| Compound | Space group | System | measured | Theory | Remark | Enthalpy of formation [eV atom⁻¹] |
|---|---|---|---|---|---|---|
| PbSnZnSe3 | #107 | - | - | hybrid DFT (HSE06) | - | -0.47 |
| TiRuAs | #189 | - | - | OFR2 | - | -0.72 |
| SnSb | #53 | - | - | AM05 | doubtful: it includes the strain energy of another functional's geometry | 0.05 |
| Mg3LiAg2 | P4/mmm | - | - | PBEsol+D3(BJ) | doubtful: it includes the strain energy of another functional's geometry | -0.19 |
| Sn5Ge3Si4 | #156 | - | - | DFT (r2SCAN) | - | 0.16 |
| RbNaBi2Ti4O12 | Amm2 | - | - | hybrid DFT (HSE06) | - | -2.53 |
| In3AlN3Sb | Pm | - | - | PET-MAD-S 1.6 (machine-learned potential) | - | -0.18 |
| Y2Ge2O7 | #15 | - | - | DFT (PBEsol) | - | -2.69 |
| VMo3S7Te | #156 | - | - | r²SCAN+D3(BJ) | - | -0.94 |
| VAu | #123 | - | - | optPBE-vdW | not the ground state; doubtful | 0.08 |
| YLu5Ru4Ni2 | #139 | - | - | hybrid DFT (HSE06) | - | -0.55 |
| GeIn2S4 | #119 | - | - | DFT (PBEsol) | - | -0.39 |
| TiNi6Ga | #123 | - | - | DFT (r2SCAN) | - | -0.38 |
| Sc5PSe4 | #87 | - | - | DFT (PBEsol) | - | -1.69 |
| Ru2V2CN3 | #65 | - | - | DFT-LDA | doubtful: it includes the strain energy of another functional's geometry | -0.43 |
| ScMnNS | #123 | - | - | DFT (PBEsol) | - | -1.01 |
| cubic Laves phase TiCr2 | - | - | - | vdW-DF-C09 | doubtful: it includes the strain energy of another functional's geometry | -0.11 |
| Sr2PdH4 | #139 | - | - | SCAN+rVV10 | - | -0.65 |
| Hg2Pt2Ga | #127 | - | - | PET-OMat-S (machine-learned potential) | - | -0.15 |
| Pd2AgSn | #123 | - | - | DFT (r2SCAN) | - | -0.32 |
| GaAl3SbPAs2 | #44 | Imm2 ordering, 100% unlike pairs | - | r²SCAN+D3(BJ) | - | -0.46 |
| Nb2W4Mo3 | #164 | - | - | MS-B86bl | doubtful: it includes the strain energy of another functional's geometry | -0.05 |
| FeAl2 | #70 | - | FeAl2 (P-1): formation enthalpy -18.9 kcal/mol (298 K) | DFT (r2SCAN) | doubtful: it includes the strain energy of another functional's geometry | -0.19 |
| MgPd6Al | P4/mmm | - | - | DFT (PBEsol) | - | -0.54 |